Computed values

At the r²SCAN+rVV10 level, the reaction MoCl5 → MoCl4* + Cl* at a full inhibitor layer of trimethoxy(propyl)silane (bound by Si(nPr)(OMe)3 + H* → SiC5H13O2* + CH4O; 2.5 per nm²) on a-HfO2 slab with 6.7 surface OH per nm² (in-plane cell area 1.19 nm²) (remark: not checked against measurements; a product has no bond to the surface, and might desorb; a surface atom is drawn up, over an unknown barrier; one patch of a glass that a learned potential made) shows an E(adsorbed products) − E(separated reactants) of -2.35 eV. At the rev-vdW-DF2//r²SCAN+rVV10 level, the reaction Ru(tmm)(CO)3 → C7H5O3Ru* + H* (by C-H scission; Ru(tmm)(CO)3 = tricarbonyl(trimethylenemethane)ruthenium) at a full inhibitor layer of 3-hexyne (bound by hexyne → C6H9* + ½ H2; 3.0 per nm²) on bare platinum(111) (in-plane cell area 1.67 nm²) (remark: not checked against measurements) shows an E(adsorbed products) − E(separated reactants) of 1.83 eV. At the rev-vdW-DF2//r²SCAN+rVV10 level, the reaction Cu(hfac)2 → Cu(hfac)* + hfac* (Cu(hfac)2 = bis(hexafluoroacetylacetonato)copper) at a full inhibitor layer of butanethiol (bound by BuSH → C4H9S* + ½ H2; 6.1 per nm²) on bare copper(111) (in-plane cell area 1.48 nm²) (remark: not checked against measurements; a surface atom is drawn up, over an unknown barrier) shows an E(adsorbed products) − E(separated reactants) of 0.78 eV. At the rev-vdW-DF2//r²SCAN+rVV10 level, the reaction O-H* + Ru(EtCp)2 → O-Ru(EtCp)* + EtCpH (Ru(EtCp)2 = bis(ethylcyclopentadienyl)ruthenium) at a full inhibitor layer of (tert-butyl)(dimethylamino)dimethylsilane (bound by SiMe2(tBu)(NMe2) + H* → SiC6H15* + C2H7N; 2.1 per nm²) on amorphous SiO2 with 4.1 OH per nm² (1.45 nm² cell) (remark: not checked against measurements; one patch of a glass that a learned potential made; the slab has a lower form) shows an E(adsorbed products) − E(separated reactants) of 1.68 eV. According to r²SCAN+rVV10, the reaction WF6 → WF5* + F* at a full inhibitor layer of acetic acid (bound by AcOH → C2H3O2* + ½ H2; 7.4 per nm²), less one molecule per cell, on bare W(110) (1.48 nm² cell) (remark: not checked against measurements; the inhibitors move aside, over an unknown barrier) has an E(adsorbed products) − E(separated reactants) of -0.13 eV. At the r²SCAN+rVV10 level, the reaction [C6H5N]H* + Mn(iPr-amd)2 → [C6H5N]Mn(iPr-amd)* + HiPr-amd (Mn(iPr-amd)2 = bis(N,N'-diisopropylacetamidinato)manganese) at a full inhibitor layer of aniline (bound by aniline → C6H6N* + ½ H2; 4.5 per nm²), less one molecule per cell, on clean TiN(100) (in-plane cell area 1.78 nm²) (remark: not checked against measurements; the separated products may be too high) shows a ΔE, separated reactants → separated products of 1.00 eV. At the rev-vdW-DF2//r²SCAN+rVV10 level, the reaction C4H11O3Si* + H2 → Si(nBu)(OH)3 + H* at a full inhibitor layer of butyltrihydroxysilane (bound by Si(nBu)(OH)3 → SiC4H11O3* + ½ H2; 5.1 per nm²) on bare ruthenium(0001) (in-plane cell area 1.57 nm²) (remark: r2SCAN+rVV10 missed its lab check on layers' densities and losses; other bonds change too) shows an E(adsorbed products) − E(separated reactants) of 0.29 eV, a ΔE, separated reactants → separated products of 1.48 eV and a reaction energy for desorption of the gaseous product of 1.18 eV. According to r²SCAN+rVV10, the reaction MoO2Cl2 → MoO2Cl* + Cl* at a full inhibitor layer of butanethiol (bound by BuSH + OH* → C4H9S* + H2O; 5.8 per nm²), less one molecule per cell, on hydroxylated hexagonal La2O3(0001), with 10.0 OH per nm² (1.20 nm² cell) (remark: not checked against measurements; in the adsorbed product the ligand only bridges to the surface; the slab has a lower form; the surface has many forms, and lower ones may exist) has an E(adsorbed products) − E(separated reactants) of -0.72 eV. At the optB88-vdW//r²SCAN+rVV10 level, the reaction MoCl5 → MoCl4* + Cl* at a full inhibitor layer of butylphosphonic acid (bound by BuPO3H2 → PC4H10O3* + ½ H2; 5.2 per nm²), less one molecule per cell, on distorted bare cubic TaN(100) surface (in-plane cell area 1.54 nm²) (remark: not checked against measurements; its electronic state is in doubt; the ideal slab's distortion is peculiar to this cell; the reference layer relaxed to a lower form) shows an E(adsorbed products) − E(separated reactants) of -2.18 eV. According to optB88-vdW//r²SCAN+rVV10, the reaction Mo(PhEt)(PhEt·H)* + H2 → MoH(PhEt)* + PhEt·H2 on β-Si3N4(0001) with 6.0 OH and 6.0 NH per nm², carrying the product of O-H* + Mo(PhEt)2 → O-Mo(PhEt)(PhEt·H)* (1.50 nm² cell) (remark: not checked against measurements; the reference surface relaxed to a lower form; the slab has a lower form; the surface rearranged as it relaxed) has an E(adsorbed products) − E(separated reactants) of 0.53 eV, a ΔE, separated reactants → separated products of 1.03 eV and a reaction energy for desorption of the gaseous product of 0.50 eV. At the r²SCAN+rVV10 level, the reaction Ru(tmm)(CO)3 → RuC7H6O3* (in which the surface's O-H bond parts; Ru(tmm)(CO)3 = tricarbonyl(trimethylenemethane)ruthenium) at a full inhibitor layer of (dimethylamino)trimethylsilane (bound by SiMe3(NMe2) + H* → SiC3H9* + C2H7N; 2.8 per nm²), less one molecule per cell, on hydroxylated wurtzite ZnO(0001), with 5.6 bridging OH per nm² (1.44 nm² cell) (remark: not checked against measurements; other bonds change too; the polar slab has an unscreened field) shows an E(adsorbed products) − E(separated reactants) of -1.21 eV. According to r²SCAN+rVV10, the reaction Si-H* + MoF6 → Si-MoF5* + HF on Si0.5Ge0.5(100)-(2×1):H (1 H per dimer atom) (in-plane cell area 1.22 nm²) (remark: not checked against measurements; one random arrangement of the alloy) has a ΔE, separated reactants → separated products of 0.38 eV. According to HSE06-D3(BJ)//r²SCAN+rVV10, the reaction Mo(CO)2(NO)* + H2 → Mo(CO)(NO)(H2)* + CO on amorphous WO3 with 4.1 OH per nm² (a model of tungsten's native oxide), carrying the product of O-H* + Mo(MeCp)(CO)2(NO) → O-Mo(CO)2(NO)* + MeCpH (in-plane cell area 1.46 nm²) (remark: not checked against measurements; one patch of a glass that a learned potential made; the precursor's own reaction is doubtful) has an E(adsorbed products) − E(separated reactants) of 1.06 eV, a ΔE, separated reactants → separated products of 1.27 eV and a reaction energy for desorption of the gaseous product of 0.21 eV. According to r²SCAN+rVV10, the reaction C6H17N2Si* → CH2* + C5H15N2Si* at a full inhibitor layer of bis(dimethylamino)dimethylsilane (bound by SiMe2(NMe2)2 → SiC6H17N2* + ½ H2; 0.7 per nm²) on bare cobalt(0001) (in-plane cell area 1.47 nm²) (remark: this method missed its lab check on layers' densities and losses; the products may lie far above their lowest places) has a reaction energy before product desorption of 0.13 eV. According to r²SCAN+rVV10, the reaction Ru(acac)2(CO)2 → Ru(acac)2(CO)* + CO (Ru(acac)2(CO)2 = bis(acetylacetonato)dicarbonylruthenium) on a-Al2O3 slab with 7.2 surface OH per nm² (in-plane cell area 2.22 nm²) (remark: not checked against measurements; one patch of a glass that a learned potential made; the slab has a lower form) has a ΔE, separated reactants → separated products of 0.00 eV. According to HSE06-D3(BJ)//r²SCAN+rVV10, the reaction Si2H6 → SiH3* + SiH3* on Ge(100)-(2×1):H with one H per dimer atom (in-plane cell area 1.28 nm²) (remark: not checked against measurements) has a ΔE, separated reactants → adsorbed products, annealed surface of 0.81 eV.